Calculated properties

monoclinic KRuO3 [P2_1/c, No. 14]
functional: r2SCAN
remark: doubtful
largest spin moment on one atom: 0.638 μB